Simulation summary

Within r2SCAN+U, NiSnSbO6 (C2/c, no. 15) is found to have a B/G ratio of 2.06, a longitudinal elastic wave velocity (v_l) of 6.13 km/s, a transverse wave speed c_T of 3.33 km/s, a Debye-averaged speed of sound of 3.71 km/s, a Debye characteristic temperature of 490 K and a minimum lattice thermal conductivity of 1.4 W/m·K.

Within r²SCAN, CaYMgAl (F-43m) (remark: metallic, and in good metals electrons carry most of the heat) is found to have a B/G ratio of 1.42, a longitudinal elastic wave velocity (v_l) of 5.53 km/s, a transverse wave speed c_T of 3.33 km/s, a Debye-averaged speed of sound of 3.69 km/s, a Debye characteristic temperature of 370 K and a minimum lattice thermal conductivity of 0.77 W/m·K.

Within r2SCAN+U, La2MgCrO6 (P-1, no. 2) is found to have a B/G ratio of 2.22, a longitudinal elastic wave velocity (v_l) of 6.46 km/s, a transverse wave speed c_T of 3.42 km/s, a Debye-averaged speed of sound of 3.83 km/s, a Debye characteristic temperature of 501 K and a minimum lattice thermal conductivity of 1.4 W/m·K.

Within r²SCAN, BiCuSnS4 (Imma, no. 74) is found to have a B/G ratio of 2.49, a longitudinal elastic wave velocity (v_l) of 4.37 km/s, a transverse wave speed c_T of 2.23 km/s, a Debye-averaged speed of sound of 2.50 km/s, a Debye characteristic temperature of 263 K and a minimum lattice thermal conductivity of 0.62 W/m·K.

Within r2SCAN+rVV10, C14H26NiO6 (P-1) is found to have a B/G ratio of 1.93, a longitudinal elastic wave velocity (v_l) of 3.83 km/s, a transverse wave speed c_T of 2.12 km/s, a Debye-averaged speed of sound of 2.36 km/s, a Debye characteristic temperature of 350 K and a minimum lattice thermal conductivity of 1.1 W/m·K.

Within r²SCAN, Cu2ZnSiS4 (Pmn21) is found to have a B/G ratio of 2.25, a longitudinal elastic wave velocity (v_l) of 5.84 km/s, a transverse wave speed c_T of 3.09 km/s, a Debye-averaged speed of sound of 3.45 km/s, a Debye characteristic temperature of 393 K and a minimum lattice thermal conductivity of 0.98 W/m·K.

Within r2SCAN+U+rVV10, FeWCl5 (C2/c, no. 15) is found to have a B/G ratio of 2.40, a longitudinal elastic wave velocity (v_l) of 2.76 km/s, a transverse wave speed c_T of 1.43 km/s, a Debye-averaged speed of sound of 1.60 km/s, a Debye characteristic temperature of 167 K and a minimum lattice thermal conductivity of 0.38 W/m·K.

YCuF5 (C2/c, no. 15) was studied in r²SCAN, where its B/G ratio equals 2.72, its longitudinal elastic wave velocity (v_l) equals 5.56 km/s, its transverse wave speed c_T equals 2.76 km/s, its Debye-averaged speed of sound equals 3.10 km/s, its Debye characteristic temperature equals 379 K and its minimum lattice thermal conductivity equals 1.0 W/m·K.

Within r2SCAN+U, CaMg30MnO32 (P4/mmm) is found to have a B/G ratio of 1.28, a longitudinal elastic wave velocity (v_l) of 9.58 km/s, a transverse wave speed c_T of 5.92 km/s, a Debye-averaged speed of sound of 6.53 km/s, a Debye characteristic temperature of 918 K and a minimum lattice thermal conductivity of 2.7 W/m·K.

Within r2SCAN+rVV10, Ba5In2P6 (Pbam) is found to have a B/G ratio of 1.56, a longitudinal elastic wave velocity (v_l) of 4.21 km/s, a transverse wave speed c_T of 2.47 km/s, a Debye-averaged speed of sound of 2.74 km/s, a Debye characteristic temperature of 263 K and a minimum lattice thermal conductivity of 0.53 W/m·K.

6H hexagonal perovskite Ba3SrTa2O9 was studied in r²SCAN, where its B/G ratio equals 2.36, its longitudinal elastic wave velocity (v_l) equals 4.61 km/s, its transverse wave speed c_T equals 2.40 km/s, its Debye-averaged speed of sound equals 2.68 km/s, its Debye characteristic temperature equals 314 K and its minimum lattice thermal conductivity equals 0.81 W/m·K.

Within r²SCAN, Li3Cu2O4 (C2/m, no. 12) (remark: metallic, and in good metals electrons carry most of the heat) is found to have a B/G ratio of 1.76, a longitudinal elastic wave velocity (v_l) of 5.64 km/s, a transverse wave speed c_T of 3.21 km/s, a Debye-averaged speed of sound of 3.57 km/s, a Debye characteristic temperature of 498 K and a minimum lattice thermal conductivity of 1.5 W/m·K.

Within r²SCAN, TaNbO4 (Cmmm, no. 65) (remark: metallic, and in good metals electrons carry most of the heat) is found to have a B/G ratio of 2.43, a longitudinal elastic wave velocity (v_l) of 7.13 km/s, a transverse wave speed c_T of 3.67 km/s, a Debye-averaged speed of sound of 4.11 km/s, a Debye characteristic temperature of 538 K and a minimum lattice thermal conductivity of 1.6 W/m·K.

Sr2Mn2O4Se (Pnma, no. 62) was studied in r²SCAN, where its B/G ratio equals 2.30, its longitudinal elastic wave velocity (v_l) equals 5.07 km/s, its transverse wave speed c_T equals 2.66 km/s, its Debye-averaged speed of sound equals 2.97 km/s, its Debye characteristic temperature equals 344 K and its minimum lattice thermal conductivity equals 0.87 W/m·K.

Ti6SiSb2 (P-62m, no. 189) was studied in r²SCAN (remark: metallic, and in good metals electrons carry most of the heat), where its B/G ratio equals 1.95, its longitudinal elastic wave velocity (v_l) equals 6.08 km/s, its transverse wave speed c_T equals 3.35 km/s, its Debye-averaged speed of sound equals 3.74 km/s, its Debye characteristic temperature equals 426 K and its minimum lattice thermal conductivity equals 1.0 W/m·K.

La12MgNi6 (Im-3, no. 204) was studied in r²SCAN (remark: metallic, and in good metals electrons carry most of the heat), where its B/G ratio equals 2.68, its longitudinal elastic wave velocity (v_l) equals 2.97 km/s, its transverse wave speed c_T equals 1.48 km/s, its Debye-averaged speed of sound equals 1.66 km/s, its Debye characteristic temperature equals 162 K and its minimum lattice thermal conductivity equals 0.35 W/m·K.